According to HSE06, Fe1 Ta7 [Im-3m] has a bulk modulus of 203 GPa. At the PBEsol level, Sc4Sb2PSe [P4/mmm] (on the lattice of Sc4As2PSe) shows a bulk modulus of 131 GPa. At the rigid-ion Morse (force field) level, O6 Sn1 Sr2 Zr1 [C2/m] shows a bulk modulus of 156 GPa. At the HSE06 level, Ag2 Tl1 [Cmcm] shows a bulk modulus of 50 GPa. According to PET-OMAD-S (machine-learned potential), C5 Ta1 Ti4 [I4/m] has a bulk modulus of 258 GPa. At the HSE06 level, Cu3 S1 Se3 V1 [R3m] shows a bulk modulus of 35 GPa. According to PET-OMat-S (machine-learned potential), Au5 W1 [P-62m] has a bulk modulus of 166 GPa. At the r2SCAN level, O1 Rb2 Sb2 Se3 [P1] shows a bulk modulus of 12 GPa. According to MACE-MPA-0 (machine-learned potential), Co1 Hf1 Ru1 Zr1 [F-43m] has a bulk modulus of 158 GPa. At the PBEsol level, B3 C1 Zr4 [Pm-3m] shows a bulk modulus of 184 GPa. At the PBEsol level, AlSH [P-6m2] shows a bulk modulus of 108 GPa. According to PBEsol, MnCo2Pd9 [P4/mmm] (on the lattice of MnCo2Ni9) has a bulk modulus of 665 GPa. According to PET-MAD-S 1.6 (machine-learned potential), Sr2Au6In [Fm-3m] has a bulk modulus of 70 GPa. According to PET-OMat-S (machine-learned potential), Lu2 Mn2 O3 Se2 [I4/mmm] (remark: not the ground state) has a bulk modulus of 83 GPa. According to PET-OMat-S (machine-learned potential), Rb3SbSeTe3 [R3m] has a bulk modulus of 9 GPa. According to HSE06, Bi1 S1 Sc2 [R-3m] has a bulk modulus of 82 GPa.